First-principles data

Compound & Symmetry & Case & Method & Remark & Result \\
\hline
rearranged form of amorphous SiO2 with F & - & recoil ejection of F from the surface, 8.741 eV F recoil perpendicular to and away from the surface, outermost site, 1 F–Si surface bond, cell area 1.45 nm², 0 K, one run & r2SCAN molecular dynamics & a learned potential made the glass & site-projected magnetic moment of the F (atomic spheres) at 5.93 fs 0.00 μB; site-projected magnetic moment of the F (atomic spheres) at 12.92 fs 0.00 μB; site-projected magnetic moment of the F (atomic spheres) at 21.68 fs 0.30 μB; site-projected magnetic moment of the F (atomic spheres) at 32.79 fs 0.55 μB; site-projected magnetic moment of the F (atomic spheres) at 46.16 fs 0.61 μB; site-projected magnetic moment of the F (atomic spheres) at 61.28 fs 0.60 μB \\
amorphous HfO2 film surface with an areal OH density of 6.7/nm² & - & reaction [C2H3O2]* + Ru(tmm)(CO)3 → [C2H3O2]Ru(tmm)(CO)2* + CO (Ru(tmm)(CO)3 = tricarbonyl(trimethylenemethane)ruthenium) at a full inhibitor layer of acetic acid (bound by AcOH + OH* → C2H3O2* + H2O; 6.7 per nm²), less one molecule per cell,, surface cell area 1.19 nm² & optB88-vdW//r2SCAN+rVV10 & not checked against measurements; one patch of a glass that a learned potential made & energy of the adsorbed products relative to the separated reactants 0.32 eV; ΔEr for non-interacting reactants going to non-interacting products 0.57 eV \\
copper & - & germanium-vacancy complex (Ge_{Cu}–Vac_{Cu}), ground-state configuration along the migration path & r²SCAN & a rival form or path lies close; the same calculation in PBEsol missed its lab check & lowest principal value of the force dipole tensor (positive when it dilates the crystal) -1.0 eV; intermediate principal elastic dipole component (sign convention: positive = expansive) -0.9 eV; elastic dipole tensor, max. principal value (> 0 for expansion) -0.9 eV \\
HfCp2Me2 adsorbed on bare Ru(0001) & - & intact molecule, surface coverage 0.99 nm^-2 & vdW-DF2 & the same calculation in r2SCAN+rVV10 missed its lab check; at best metastable, as a reacted form is lower in r2SCAN+rVV10 & adsorbate binding energy Eb (more negative = stronger binding) -0.61 eV \\
SrRh6As4 & #187 & r²SCAN geometry & r2SCAN + SOC & - & resistivity–mean free path product for transport along a, constant-λ approximation 19.1 ×10⁻¹⁶ Ω m²; c-axis ρ₀λ figure of merit in the constant-mean-free-path approximation 19.8 ×10⁻¹⁶ Ω m²; product of bulk resistivity and electron mean free path ρ0λ (constant λ, conductivity averaged over directions) 19.3 ×10⁻¹⁶ Ω m² \\
gaseous MoCp(OH)2 & - & name: (cyclopentadienyl)dihydroxomolybdenum & ωB97M-V//ωB97X-D3(BJ) & a ground state's spin is unsure & Mo 4d character of the orbital vacated on vertical ionization 80 %; Mo 5s character of the orbital vacated on vertical ionization 9 %; C 2p character of the orbital vacated on vertical ionization 6 %; root-mean-square radius of the orbital emptied on vertical ionisation 1.4 Å \\
β-silicon nitride & #176 & carbon–carbon complex (C_{Si}–C_{Si}), charge +1, Cs symmetry, local vibrational mode: the highest of 5, mainly a stretch of N-C & HSE06 at r2SCAN's lattice & - & harmonic vibrational frequency 1336 cm⁻¹ \\
amorphous InGaZnO4 of low density (5.53 g/cm³) & - & In atom (neighbours O at 2.04, 2.05, 2.06, 2.15 and 2.62 Å; nearest metal In at 3.15 Å; 2.63 Å from the defect) at interstitial H (charge +1; as a hydroxyl; nearest metals Zn at 2.3 Å, Ga at 2.5 Å, In at 2.6 Å, Zn at 2.8 Å and In at 2.9 Å) & HSE06 on r2SCAN geometries & such values missed their lab check, which had only other elements; a learned potential made the glass; the sign means little, as η is near 1 & C_Q (e²qQ/h) of ¹¹⁵In 280 MHz; quadrupolar asymmetry parameter ηQ 0.90 \\
one Mg atom on a perfect GaS monolayer without a substrate & - & - & RPBE on r2SCAN+rVV10 geometries & the same calculation in r2SCAN+rVV10 missed its lab check & binding energy at the global-minimum site with respect to the free atom, positive if bound -0.05 eV; penetration transition-state energy vs. free atom 2.20 eV \\
the reaction BH* → B* + H* on W(110) & - & - & harmonic transition-state theory on rev-vdW-DF2 & this method missed its lab check on barriers & log10 kf(200 °C) in s⁻¹ 7.6; log10 kf(300 °C) in s⁻¹ 8.5; log10 kf(400 °C) in s⁻¹ 9.1; log10(k_rev/s⁻¹) at 300 °C, per site at unit coverages 8.7 \\
zirconium disilicide & #63 & (021) surface plane, outer planes as cut: Si/Zr/Zr/Si at depths of 0.0/0.7/0.9/1.6 Å, axes: 3.7 × 14.8 × 3.7 Å & rev-vdW-DF2 & not checked against measurements & surface energy per unit area (at mid-range chemical potentials) 2.05 J/m²; surface energy per unit area (Si-poor limit) 2.02 J/m²; surface energy per unit area (Si-rich limit) 2.08 J/m² \\
reaction in which HO2⁻ in water oxidizes the silicon–silicon bond of the Si model cluster Si(SiH3)2(OH)-SiH3 & - & reactants plus 4 explicit H2O, etchant conc. 1 M, multistep oxidative route & PBE0-D3(BJ)/SMD//B3LYP-D4 & this method missed its lab check; the change with temperature is unreliable & log10 of the Eyring rate constant per bond (s⁻¹) at 80 °C and 1 M etchant 6.2 \\
the gas-phase reaction PH2(SiMe3) → PH2 + SiMe3 & - & - & a collision-limit estimate on ωB97M-V//PBE0-D3(BJ) & not checked against measurements & maximum possible log10 k∞ at 200 °C, k∞ in s⁻¹ -17.4; maximum possible log10 k∞ at 300 °C, k∞ in s⁻¹ -11.3; maximum possible log10 k∞ at 400 °C, k∞ in s⁻¹ -7.0 \\
diamond cubic Si & Fd-3m & interstitial Fe, charge +1, spin 3/2, about C3v symmetry, nucleus: Si with 4 Si at 2.35 to 2.42 Å and 1 Fe at 2.43 Å, 2.43 Å from the atom with the most spin, mean of 3 alike & HSE & - & local spin population from Voronoi analysis 0.038 electrons; local s-channel spin population (PAW-sphere projection) 0.001 electrons; integrated p spin density inside the atomic PAW sphere 0.019 electrons; d-orbital spin population in the atom's PAW sphere -0.003 electrons \\
bixbyite In2O3 & Ia-3 & Al on In's site, charge 0, on the In site with 6 O at 2.18 Å, atom: O with 1 Al at 1.98 Å and 3 In at 2.16 to 2.24 Å, 2.0 Å from the defect & HSE06 ΔSCF on r2SCAN geometries & such values missed their lab check & ΔEB(O 1s) relative to the perfect crystal -0.12 eV \\
wurtzite ZnO & P63mc & Sn on Zn's site, in its lowest form at each charge & HSEsol & not checked against measurements & trace of the relaxation volume tensor for q = +2, EF at the VBM 11.7 Å³; ΔV_rel (q = +2, EF = EC) 16.4 Å³; dE_f/dε_∥ ((001) biaxial strain, tension positive, charge state +2, EF = E_VBM) -169 meV/%; formation energy change per unit tensile strain under [100] uniaxial stress, q = +2, EF at the valence band maximum -46 meV/% \\
short-circuited SrRuO3/BaTiO3/SrRuO3 (001) capacitor with a tetragonal P4mm film and RuO2-terminated electrodes & - & 25 cation planes thick, ending in BaO, cubic perovskite SrRuO3 strained to fit the film, abrupt single-domain model, planes counted from the interface that the polarization points away from & r2SCAN+rVV10 & not checked against measurements & DOS(EF) of cation plane 13 1.3e-09 per eV per cation; DOS(EF) of cation plane 14 9.7e-08 per eV per cation; DOS(EF) of cation plane 15 8.1e-09 per eV per cation; DOS(EF) of cation plane 16 1.4e-06 per eV per cation; DOS(EF) of cation plane 17 1e-07 per eV per cation; DOS(EF) of cation plane 18 1.9e-05 per eV per cation \\
sapphire (aluminum oxide) & - & carbon–carbon complex (C_{Al}–C_{O}), charge -1, atom: C with 1 C at 1.32 Å and 3 Al at 1.94 to 2.08 Å, part of the defect & PBEsol ΔSCF on r2SCAN geometries & such values missed their lab check; less sure, as charge may have moved towards the hole & C 1s binding energy minus that of carbon substituting for aluminum in charge state +1 -9.91 eV \\
slab model of the orthorhombic Pbcn ZrO2 (101) surface (free-standing, 5 cation layers) & - & Miller indices referred to a 5.0 × 5.6 × 5.2 Å cell, clean surface & HSE06 on r2SCAN+rVV10 geometries & not checked against measurements; the Pbcn crystal isn't quite a minimum; the film left that phase as it relaxed, and what it became depends on the search & slab energy in excess of the bulk crystal divided by the total area of both surfaces 1.491 J/m²; relative energy ΔE referenced to monoclinic P21/c bulk 866.8 meV per cation; absolute vacuum-level difference between the two surfaces 1.06 eV \\
TiO2 (anatase, 8 f.u.) with Ti partially replaced by 1 Mg and 1 W & - & most favorable arrangement found, no external stress & GGA-PBEsol & the same calculation in r2SCAN+rVV10 missed its lab check; these methods wrongly put other TiO2 phases below rutile & ΔE vs. rutile -67.8 meV per formula unit \\
aqueous reaction HOOCCOOH + Zn(OH)(OGa(OH)2(H2O))(H2O)2 → Zn(OH)(OC(O)(C(O)(OH)))(H2O)2 + Ga(OH)3(H2O) & - & un-ionized molecules at 1 M in pure water, without explicit solvation & r2SCAN-D4/SMD//B3LYP-D4 & checked against only a few measurements & reaction free energy at 25 °C -1.4 kJ/mol \\
isolated neutral I–Ba atom pair & - & lowest electronic state found, interaction energy divided by the bare nuclear Coulomb repulsion & scalar-relativistic r2SCAN & not checked against measurements & Coulomb screening function at an internuclear distance of 1.4 Å 0.00279; Coulomb screening function at an internuclear distance of 1.5 Å 0.00215; Coulomb screening function at an internuclear distance of 1.6 Å 0.00166; Coulomb screening function at an internuclear distance of 1.8 Å 0.000933; Coulomb screening function at an internuclear distance of 2 Å 0.000444; Coulomb screening function at an internuclear distance of 2.2 Å 0.000139 \\
gas-phase reaction Sr(guan)2 → Sr(guan) + guan & - & guan: N,N'-diisopropyl-2-dimethylamidoguanidinato & ωB97M(2)//PBE0-D3(BJ) & not checked against measurements & bond dissociation enthalpy, ΔH_298 390.7 kJ/mol \\
thermal ALD of Mo on Mo(321) from MoCl4, then SiH4 & - & doses: 10 Pa for 2 s then 100 Pa for 10 s, with 5 s purges & a mean-field microkinetic model on RPBE//rev-vdW-DF2 (worse than guessing on published processes) & this model missed its lab check; every site acts as a step edge in the model; some by-products' volatility is assumed; self-limited growth & net growth per cycle (GPC) of Mo at 300 °C 6.3 atoms/nm²; net growth per cycle (GPC) of Mo at 400 °C 5.0 atoms/nm² \\
gas-phase reaction Fe(C6H6)(chd) → Fe(chd) + C6H6 & - & chd: 1,3-cyclohexadiene & a collision-limit estimate on ωB97M(2)//PBE0-D3(BJ) & not checked against measurements; far from the other functionals & maximum possible log10 k∞ at 200 °C, k∞ in s⁻¹ -35.0; maximum possible log10 k∞ at 300 °C, k∞ in s⁻¹ -25.3; maximum possible log10 k∞ at 400 °C, k∞ in s⁻¹ -18.6 \\
Si0.5Ge0.5(100)(2×1) at 1 ML Cl coverage (one Cl on each dimer atom) & - & reaction Ge2H6 → GeH2(GeH3)* + H*, 1.22 nm² slab cell, gas phase at 10 Pa & transition-state theory on ωB97M-V//r2SCAN+rVV10 & r2SCAN+rVV10 missed its lab check on sticking probabilities; a lower, reacted state exists; one random arrangement of the alloy; with estimated vibrations & log10 of the first-order rate constant for reaction of the adsorbed species, in s⁻¹, at 250 °C -6.4 \\
gaseous Co(allyl)(CO) & - & name: (allyl)(carbonyl)cobalt & binary-encounter-Bethe (BEB) theory on Hartree-Fock orbitals with an ωB97M-V threshold & not checked against measurements; its ionization threshold is unsure; Hartree-Fock's electronic state may differ from DFT's & maximum total EI cross section 12.4 Å²; position of the maximum in the electron ionisation cross-section 85 eV \\
Ir(111) with a quarter monolayer of O adsorbed at fcc hollows in a (2×2) pattern & - & C atom (bonded to 3 H and N; C-N 1.45 Å; one of 4 alike) of intact adsorbed ZrCp(NMe2)3, surface concentration Γ = 0.98 nm⁻² & PBEsol ΔSCF on r2SCAN+rVV10 geometries & not checked against measurements; the hole is probably overscreened in this small cell; a charge-transfer final state, so the main line may lie higher & C 1s binding energy plus the adsorbate-free surface's work function, minus the 1s binding energy of C bonded to 3 H and N in gas-phase ZrCp(NMe2)3 0.44 eV \\
zinc-blende AlP & F-43m & Si on P's site & DD-RSH-CAM & this method missed its lab check & (+/0) charge transition level above the VBM 0.35 eV; (+/0) charge transition level below the CBM 2.14 eV; (0/-) charge transition level above the VBM 0.87 eV; (0/-) charge transition level below the CBM 1.62 eV \\